Calculated properties

Compound & Symmetry & System & Method & Result & experiment \\
\hline
Ti$_{2}$InC & P6$_{3}$/mmc, #194 & ε$_{biax}$ = +2% in the (0001) plane, all other strains zero & DFT-PBEsol & ρ(300 K) 12.9 micro-ohm cm & unstrained Ti2InC (P63/mmc): resistivity 20 μΩ cm (300 K) \\
Si2GeSn & P-4m2 & +2% biaxial strain in the (001) plane, other dimensions held & CHGNet 0.3.0 (machine-learned potential) & E(ε) − E(0) 9.415 meV per atom; mean in-plane stress σ$_{∥}$ (positive = tensile) 2.900 GPa & - \\
TiCoAg$_{2}$ & P4mm, #99 & - & DFT-PBEsol & formation enthalpy -0.03 eV/atom & - \\
TaW$_{3}$ & Pm$\bar{3}$m, #221 & using the TaCo$_{3}$ cell parameters & DFT-PBEsol & density of electronic states g(E) within roughly 0.2 eV on either side of the Fermi level 0.969 states/eV per atom; avg. Fermi velocity v$_{F}$ 4.979 10⁵ m/s & - \\
TaTiCo$_{6}$ & P$\bar{6}$m2, #187 & - & DFT-PBEsol & formation enthalpy -0.26 eV/atom & - \\
B4 MgSe & - & (0001) plane strained biaxially by -2% & DFT-PBEsol & volume 25.6 Å³/atom & - \\
PbZnS$_{2}$ & P6$_{3}$mc, #186 & - & DFT-PBEsol & crystallographic density D$_{x}$ 5.472 g cm⁻³; average nearest-neighbor distance 2.445 Å; lattice parameter a 3.885 Å; c lattice constant 15.63 Å; average distance from the Pb site to its 4 nearest neighbors 2.844 Å & - \\
rock-salt SrS & Fm-3m & +1.2% uniaxial strain along [111] & optB88-vdW & calculated E$_{g}$^dir 3.294 eV & unstrained SrS (NaCl type, Fm-3m): smallest direct gap 4.83 eV (single crystal, 2 K, direct gap at X point) \\